{"formula": "atomic H adsorbed on Mo(110) precovered with 15.2 O per nm²", "case": "1.12 nm² cell", "xc": "rev-vdW-DF2", "remark": "the surface itself rearranges", "shortest bond from adsorbate H to surface Mo [Å]": 1.86}